DFT results

r2SCAN meta-GGA predicts that tetragonal Sc2InS4 [#141] has a lattice constant a of 7.647 Å and a lattice constant c of 10.81 Å.
r2SCAN meta-GGA predicts that Cd substituting for Ga (Cd_Ga) in tetragonal Ag2GaBO4 [#82] (1 in 5) has a lattice constant a of 4.878 Å, a lattice constant c of 7.701 Å, a mean distance from the doped site to its 4 nearest neighbours of 2.153 Å and a change in volume per atom of 1.904 %.
r2SCAN meta-GGA gives orthorhombic RuIrCu2Al8 [#21] a lattice constant a of 5.015 Å, a lattice constant b of 8.425 Å and a lattice constant c of 8.568 Å.
r2SCAN meta-GGA gives orthorhombic SrPd4Si [#51] a lattice constant a of 7.896 Å, a lattice constant b of 3.822 Å and a lattice constant c of 7.159 Å.
r2SCAN meta-GGA predicts that Zr substituting for Ta (Zr_Ta) in tetragonal TaW7 [#123] (1 in 4) has a lattice constant a of 4.506 Å, a lattice constant c of 6.379 Å, a mean distance from the doped site to its 8 nearest neighbours of 2.793 Å and a change in volume per atom of 0.505 %.
r2SCAN meta-GGA predicts that tetragonal TlCuF3 [#140] has a lattice constant a of 6.021 Å, a lattice constant c of 7.848 Å, a density of 7.585 g/cm³, a mean distance to the nearest neighbour of 2.102 Å and a shortest distance between two atoms of 1.880 Å. As measured, it has a = 6.083, c = 7.866 Å (tetragonal distorted perovskite).
r2SCAN meta-GGA predicts that La4CoCl5 [C2/m] has a lattice constant a of 17.48 Å, a lattice constant b of 4.465 Å, a lattice constant c of 8.544 Å, a density of 4.273 g/cm³, a mean distance to the nearest neighbour of 2.756 Å and a β of the conventional cell of 112.6 °.
r2SCAN meta-GGA gives S substituting for O (S_O) (site 5 of 5) in triclinic SrBiAsO5 [#2] (1 in 30) a lattice constant a of 5.953 Å, a lattice constant b of 7.085 Å, a lattice constant c of 7.297 Å, a mean distance from the doped site to its nearest neighbour of 2.136 Å and a change in volume per atom of 4.747 %.
DFT (PBEsol) gives tetragonal Fe2NiGa [#139] a lattice constant a of 3.472 Å and a lattice constant c of 7.519 Å.
DFT (PBEsol) gives tetragonal CrNi7 [#123] a lattice constant a of 4.912 Å and a lattice constant c of 3.449 Å.
r2SCAN meta-GGA gives Sb substituting for Hg (Sb_Hg) in orthorhombic Hg2Zn5Se7 [#44] (1 in 4) a lattice constant a of 4.066 Å, a lattice constant b of 29.03 Å, a lattice constant c of 5.909 Å, a mean distance from the doped site to its 4 nearest neighbours of 2.876 Å and a change in volume per atom of 1.847 %.
r2SCAN meta-GGA predicts that Nb substituting for Ti in HfTi2B4 [Immm] (1 in 10) has a lattice constant a of 3.093 Å, a lattice constant b of 3.362 Å, a lattice constant c of 13.95 Å, a mean distance from the doped site to its 7 nearest neighbours of 2.414 Å and a change in volume per atom of 0.421 %.